Simulation summary

Task: estimate the r2SCAN meta-GGA result for AgCuSn [I4mm, no. 107] (at 4 GPa).
Answer: lattice constant a 3.502 Å, lattice constant c 8.345 Å, density 9.412 g/cm³, mean distance to the nearest neighbour 2.735 Å, shortest distance from Sn to its first shell of neighbours 2.713 Å and longest distance from Sn to its first shell of neighbours 2.875 Å

Task: estimate the CHGNet 0.3.0 (machine-learned potential) result for TaSi [Fm-3m, no. 225] (remark: without LO-TO splitting).
Answer: highest zone-center phonon frequency 386 cm-1

Task: estimate the vdW-DF-cx result for Cu2PF [P-4m2, no. 115] (remark: doubtful: it relaxed to a cell whose proportions differ from the given one's by over 8%).
Answer: density of states within about 0.2 eV of the Fermi level 0.251 states/eV per atom, mean Fermi velocity 6.466 10⁵ m/s, elastic constant C11 81.05 GPa, elastic constant C12 54.58 GPa, elastic constant C13 93.52 GPa and elastic constant C33 249.0 GPa

Task: estimate the SevenNet-l3i5 (machine-learned potential) result for magnetite (Fe3O4) [Fd-3m] (+2% uniaxial strain along [001], other dimensions held).
Answer: energy relative to the unstrained cell 2.242 meV/atom and uniaxial stress, positive in tension 3.300 GPa